First-principles data

## Mg30NiCrO32 (space group P4/mmm)
r2SCAN+U results
nearest-neighbour bond length d(Mg–O): 1.99 Å
nearest-neighbour bond length d(Cr–O): 2.10 Å
nearest-neighbour bond length d(Ni–O): 2.11 Å